Calculated properties

| crystal | symmetry | case | theory | remark | substitution energy E<sub>sub</sub> [eV] |
|---|---|---|---|---|---|
| PPd<sub>4</sub>Si | No. 70 | germanium at the silicon position (Ge<sub>Si</sub>), 1/4 substitution | LAK | doubtful: it includes the strain energy of another functional's geometry | 0.4 |